Simulation summary

| Compound | Symmetry | Functional | Formation enthalpy [eV/atom] |
|---|---|---|---|
| Y3C5 | P4/mmm | r2SCAN meta-GGA | -0.36 |